Simulation summary

| Crystal | Space group | Case | Functional | Remark | Result |
|---|---|---|---|---|---|
| Sc at the symmetric tilt GB in hcp Ru with boundary plane (11-21) and tilt axis [1-100] | - | substitutional (Ru replaced), solute loading 1.19 atoms per nm² | r2SCAN + Landauer transport | this method missed its lab check on pure metals' clean boundaries; may not be converged | solute-induced increase in specific grain boundary resistance 0.103 fΩ m²; RA product 0.499 fΩ m²; mean electron reflectivity 43.9 %; areal Landauer conductance 0.8792 ×10¹⁵ S/m² |
| InGaZnO4 (amorphous, quench rate = 270 K/ps) | - | In atom (neighbours O at 2.12, 2.14, 2.16, 2.19, 2.27 and 2.34 Å; nearest metal Zn at 2.89 Å; 4.63 Å from the defect) at an O vacancy holding one H (charge 0; as H on metal; the missing O was bonded to 1 In, 1 Ga and 1 Zn; nearest metals Zn at 1.7 Å, In at 2.1 Å, Ga at 2.5 Å, Zn at 3.2 Å and Zn at 3.5 Å) | r2SCAN | not checked against measurements; a learned potential made the glass; this method's Ga and In couplings were 30 to 70% too small in two measured radicals; the isotropic part lacks core polarization; this form is never the stable one in HSE06 | Fermi contact term for ¹¹⁵In 56.6 MHz; principal ¹¹⁵In hyperfine coupling constant of least magnitude 56.0 MHz; principal value of A(¹¹⁵In) with the second-largest magnitude 56.3 MHz; principal ¹¹⁵In hyperfine coupling constant of greatest magnitude 57.5 MHz |
| 4H-SiC | P63mc | P on Si's site next to interstitial N, 4H polytype, charge +1, spin 1/2, on the quasi-cubic site of Si, about C1 symmetry, nucleus: C with 1 P at 1.80 Å and 3 Si at 1.88 to 1.93 Å, 2.72 Å from the atom with the most spin | HSE06 | - | isotropic ¹³C hyperfine coupling constant 18.2 MHz; ¹³C anisotropic hyperfine parameter b (A∥ = a + 2b) 3.24 MHz; spin density integrated over the atom's Voronoi cell 0.028 electrons; l = 0 projected spin population in the atom's PAW sphere 0.003 electrons; p contribution to the site's PAW-sphere spin magnetisation 0.015 electrons |
| splitting of MgBr(g) into atomic magnesium and atomic bromine | - | - | ωB97M-V//ωB97X-D3(BJ) | not checked against measurements | BDE at 0 K 2.39 eV |
| m-ZrO2 | - | lead substituting for zirconium (Pb_Zr), charge -2, atom: Pb with 7 O at 2.26 to 2.56 Å, part of the defect | PBEsol ΔSCF on r2SCAN geometries | such values missed their lab check, which had only other elements; the frozen core may make Pb's shifts too large | Pb 4f core-level shift with respect to Pb_Zr in the 0 charge state -1.50 eV |
| amorphous In-Zn oxide (In:Zn = 1:5) | - | Zn atom (bonded to 4 O; 3.48 Å from the defect) at interstitial H (charge -1; as H on metal; nearest metals Zn at 1.7 Å, Zn at 1.9 Å, Zn at 2.3 Å, Zn at 2.6 Å and Zn at 3.1 Å) | LAK on r2SCAN geometries | such values missed their lab check; a learned potential made the glass; usually not the lowest form at this charge | zinc-67 quadrupolar coupling C_Q 35.1 MHz |
| hydroxylated (-111) face of monoclinic-phase HfO2 with singly coordinated OH at 2.3 nm⁻² and bridging OH at 2.3 nm⁻² | - | band of the O-H stretch of hydrogen-bonded OH bonded to two Hf (2 modes per cell) at the reacting site before the step O-H* + SiMe3(NMe2) → O-SiMe3* + HNMe2, slab model with a cell area of 1.3 nm² | r2SCAN+rVV10 | not checked against measurements | IR intensity per cell with the field normal to the surface 75 km/mol |
| h-BN-like Al0.83Sc0.17N with 16.7% Y substitution on the cation sublattice, layers constrained to be planar | - | unstressed, disorder represented by a single Al32Sc8Y8N48 quasirandom cell | HSE06 on r2SCAN+rVV10 geometries | not checked against measurements | VBM position with the wurtzite VBM as zero, anion-aligned 1.13 eV; LUMO level relative to the wurtzite phase's LUMO, aligned at the anions -0.47 eV |
| β-Si3N4 | - | tantalum substituting for silicon (Ta_Si), overall spin moment 1 μB when the defect charge is 0, 0 μB when it is -1 | HSE06 | the spin is unsure | generalized coordinate change ΔQ, charge states 0/-1 2.38 amu^½ Å; peak atomic displacement for the 0/-1 charge-state pair 0.17 Å |
| amorphous indium gallium zinc oxide with an atomic ratio of In:Ga:Zn = 1:1:2 | - | O atom (bonded to 1 Ga and 3 Zn; 2.72 Å from the defect) at an O vacancy (charge +2; the missing O was bonded to 2 In and 2 Zn; nearest metals Zn at 1.7 Å, In at 2.6 Å, Ga at 3.0 Å, Zn at 3.1 Å and Zn at 3.2 Å) | r2SCAN | such values missed their lab check; a learned potential made the glass; includes a lasting rearrangement of the glass; the sign means little, as η is near 1 | electric quadrupole coupling constant C_Q of the O-17 nucleus -2.12 MHz; asymmetry parameter η of the electric field gradient tensor 0.90 |
| porous OSG low-k dielectric (SiCOH) with Si:CH3 = 3:2 (represented by Si27C18O45H54) | - | reaction Si-O + HCl → Si-Cl + H-O of one molecule with one Si-O bond, at one 1.63 Å bond selected for a low product energy, attacked Si coordinated by 3 O and 1 C, leaving O by 2 Si, Si–O–Si angle 151° | transition-state theory on r2SCAN+rVV10 | not checked against measurements; the glass is a bond-switching model; may be several orders of magnitude too high; rough, as the saddle's unstable mode wasn't resolved; no tunnelling or back reaction | log₁₀ k (k in s⁻¹, from the reactant complex, 25 °C) -10.7; log10(r/s⁻¹) for the per-bond rate r at 25 °C and an equilibrium gas pressure of 1 bar -12.0 |
| amorphous HfO2 on amorphous SiO2 | - | Ti on Hf's site (charge -3; spin moment 1 μB; at the interface; nearest its centre are Ti at 0.0 Å, O at 2.0 Å and O at 2.0 Å) in a stack | PBEsol on HSE06 geometries | atoms' shifts narrowly missed their lab check; one small model of the interface; includes a wider rearrangement of the stack; atoms move off their sites | defect-induced initial-state O 1s CLS of a single atom at 2.8 Å from the centre of the defect -1.10 eV; defect-induced initial-state Si 2p CLS of a single atom at 2.9 Å from the centre of the defect -0.66 eV; defect-induced initial-state Hf 4f CLS of a single atom at 3.0 Å from the centre of the defect -0.68 eV; defect-induced initial-state Hf 4f CLS of a single atom at 3.1 Å from the centre of the defect -0.39 eV; defect-induced initial-state O 1s CLS of a single atom at 3.5 Å from the centre of the defect -0.88 eV; defect-induced Si 2p BE shift without final-state effects (mean of 2 atoms 3.5 Å from the defect center) -0.46 eV |
| N2 adsorbed on Mo(110) precovered with 10.7 O per nm² | - | 1.12 nm² cell | rev-vdW-DF2 | this method missed its lab check on clean surfaces; the layer has a lower arrangement that the search missed | adsorbate binding energy (negative = attractive) -0.68 eV; ΔΔE_ads vs. clean surface (positive = weaker binding) 0.93 eV |
| isolated silver adatom at a B step on Ag(111) | - | - | r2SCAN+rVV10 | - | distance to the nearest Ag atom at the step's foot 2.72 Å; q_Bader at the step foot -0.01 e; absolute value of the Hirshfeld magnetic moment at the step's foot 0.00 μ_B |
| the reaction Ti(CH3)2Cp2* + H* → Ti(CH3)2(Cp)* + CpH* on Si-terminated C54-TiSi2(111) | - | - | harmonic transition-state theory on optB88-vdW//rev-vdW-DF2 | the same calculation in rev-vdW-DF2 missed its lab check on barriers; only an estimate, as no saddle converged | log10 of the forward rate constant in s⁻¹ at 200 °C, per site at unit coverages -7.7; log10 of the forward rate constant in s⁻¹ at 300 °C, per site at unit coverages -4.0; log10 of the forward rate constant in s⁻¹ at 400 °C, per site at unit coverages -1.4; log₁₀(k_−1/s⁻¹), reverse step, per site with θ = 1 for each reacting adsorbate, T = 300 °C -1.3 |
| substitutional C at a site 2.2 Å below the W(110) surface | - | C moves off-site on relaxation | r2SCAN+rVV10 on rescaled rev-vdW-DF2 geometries | the same calculation in rev-vdW-DF2 missed its lab check on pure metals | substitution energy of C for W (C referenced to gas-phase CH4 minus 2 H2, W to solid W) 4.29 eV; energy change on moving the impurity to this site from an equivalent site 4.4 Å below the surface -0.43 eV |